With r²SCAN, we obtain for zirconium silicide (Zr$_{3}$Si) [P4$_{2}$/n] a square root of the per-axis mean-square displacement (MSD) of Zr at 298 K of 0.075 Å and a square root of the per-axis mean-square displacement (MSD) of Si at 298 K of 0.074 Å.
Calculations on spinel Co$_{2}$MgO$_{4}$ with r2SCAN+U yield a square root of the per-axis mean-square displacement (MSD) of Mg at 298 K of 0.066 Å, a square root of the per-axis mean-square displacement (MSD) of Co at 298 K of 0.051 Å and a square root of the per-axis mean-square displacement (MSD) of O at 298 K of 0.063 Å.
Calculations on copper rhodium tin sulfide (CuRhSnS$_{4}$) [Imma] with r²SCAN yield a square root of the per-axis mean-square displacement (MSD) of Cu at 298 K of 0.107 Å, a square root of the per-axis mean-square displacement (MSD) of Rh at 298 K of 0.063 Å, a square root of the per-axis mean-square displacement (MSD) of Sn at 298 K of 0.079 Å and a square root of the per-axis mean-square displacement (MSD) of S at 298 K of 0.076 Å.
With r²SCAN, we obtain for cesium potassium ruthenium oxide (Cs$_{2}$K$_{2}$RuO$_{4}$) [C2/m] a square root of the per-axis mean-square displacement (MSD) of Cs at 298 K of 0.129 Å, a square root of the per-axis mean-square displacement (MSD) of K at 298 K of 0.140 Å, a square root of the per-axis mean-square displacement (MSD) of Ru at 298 K of 0.100 Å and a square root of the per-axis mean-square displacement (MSD) of O at 298 K of 0.135 Å.